Calculated properties

Ca$_2$CuIrO$_6$ in P$\bar{1}$, #2
functional: r²SCAN+U
average Ca Bader charge: 1.61 e
average Cu Bader charge: 1.24 e
average Ir Bader charge: 2.23 e
average O Bader charge: -1.12 e

RhAl$_2$ in I4/mmm, #139
functional: r²SCAN
average Rh Bader charge: -2.98 e
average Al Bader charge: 1.49 e

C$_{10}$H$_{10}$BCl$_3$CuF$_4$N$_2$S$_2$ in P$\bar{1}$, #2
functional: r²SCAN+rVV10
average N Bader charge: -1.36 e
average H Bader charge: 0.22 e
average Cu Bader charge: 0.99 e
average B Bader charge: 2.52 e
average C Bader charge: 0.19 e
average S Bader charge: 0.18 e

CrPd7Cu4 in C2/m
functional: r²SCAN
average Cr Bader charge: 1.01 e
average Pd Bader charge: -0.27 e
average Cu Bader charge: 0.23 e

C$_5$H$_5$N$_5$O$_2$ in P$\bar{1}$, #2
functional: r²SCAN+rVV10
average C Bader charge: 0.65 e
average H Bader charge: 0.12 e
average O Bader charge: -0.53 e
average N Bader charge: -0.57 e

BaCa$_2$ZnF$_8$ in P$\bar{1}$, #2
functional: r²SCAN
average Ba Bader charge: 1.71 e
average Ca Bader charge: 1.69 e
average Zn Bader charge: 1.51 e
average F Bader charge: -0.83 e

ZrTi$_2$Ru$_3$ in P4/mmm, #123
functional: r²SCAN
average Zr Bader charge: 1.51 e
average Ti Bader charge: 1.45 e
average Ru Bader charge: -1.47 e

YTiCo$_2$ in P4/mmm, #123
functional: r²SCAN
average Y Bader charge: 1.38 e
average Ti Bader charge: 1.28 e
average Co Bader charge: -1.33 e

Na$_2$NbPN$_4$ in I$\bar{4}$, #82
functional: r²SCAN
average Na Bader charge: 0.86 e
average Nb Bader charge: 2.39 e
average P Bader charge: 3.57 e
average N Bader charge: -1.92 e

Ba$_5$Au$_4$Zn in P4/mmm, #123
functional: r²SCAN
average Ba Bader charge: 1.20 e
average Au Bader charge: -1.25 e
average Zn Bader charge: -1.01 e

K$_3$LiRhO$_4$ in C2/c, #15
functional: r²SCAN
average K Bader charge: 0.83 e
average Li Bader charge: 0.88 e
average Rh Bader charge: 1.26 e
average O Bader charge: -1.16 e

Ni$_2$Pd$_8$Ag in C2/m, #12
functional: r²SCAN
average Ni Bader charge: 0.41 e
average Pd Bader charge: -0.12 e
average Ag Bader charge: 0.13 e

Cs$_2$RbBi$_2$Br$_9$ in P321, #150
functional: r²SCAN+rVV10
average Cs Bader charge: 0.87 e
average Rb Bader charge: 0.89 e
average Bi Bader charge: 1.48 e
average Br Bader charge: -0.62 e

Fe4Co in C2/m
functional: r²SCAN
average Fe Bader charge: 0.05 e
average Co Bader charge: -0.20 e

Sr3MnBr8 in C222
functional: r²SCAN+U+rVV10
average Sr Bader charge: 1.59 e
average Mn Bader charge: 1.36 e
average Br Bader charge: -0.77 e

NbZn$_{15}$ in P$\bar{6}$m2, #187
functional: r²SCAN
average Nb Bader charge: 0.70 e
average Zn Bader charge: -0.05 e

Mg$_6$Ga$_{10}$Al in P$\bar{3}$1m, #162
functional: r²SCAN
average Mg Bader charge: 1.54 e
average Ga Bader charge: -0.94 e
average Al Bader charge: 0.20 e

C$_8$H$_{10}$FeN$_4$O$_6$S$_2$ in P$\bar{1}$, #2
functional: r²SCAN+rVV10
average Fe Bader charge: 1.45 e
average C Bader charge: 0.84 e
average O Bader charge: -1.28 e
average N Bader charge: -1.35 e
average H Bader charge: 0.50 e
average S Bader charge: -0.02 e

Fr$_2$Cu$_2$TiS$_4$ in P4$_2$/mcm, #132
functional: r²SCAN+rVV10
average Fr Bader charge: 0.81 e
average Cu Bader charge: 0.48 e
average Ti Bader charge: 1.71 e
average S Bader charge: -1.07 e

Sc$_3$Ni$_2$ in R$\bar{3}$, #148
functional: r²SCAN
average Sc Bader charge: 1.33 e
average Ni Bader charge: -1.99 e

Au$_2$Bi$_2$Sb in R$\bar{3}$m, #166
functional: r²SCAN+rVV10
average Au Bader charge: -0.59 e
average Bi Bader charge: 0.34 e
average Sb Bader charge: 0.51 e

In$_2$IrO$_6$ in P4$_2$/mnm, #136
functional: r²SCAN
average In Bader charge: 2.00 e
average Ir Bader charge: 2.30 e
average O Bader charge: -1.05 e

C$_6$H$_5$F$_4$NO$_3$S in P2$_1$/c, #14
functional: r²SCAN+rVV10
average C Bader charge: 0.47 e
average H Bader charge: 0.17 e
average O Bader charge: -1.40 e
average N Bader charge: -0.69 e
average S Bader charge: 3.50 e
average F Bader charge: -0.58 e

C$_{15}$H$_{12}$N$_2$OS in P$\bar{1}$, #2
functional: r²SCAN+rVV10
average C Bader charge: 0.17 e
average H Bader charge: 0.10 e
average O Bader charge: -1.22 e
average N Bader charge: -1.29 e
average S Bader charge: 0.00 e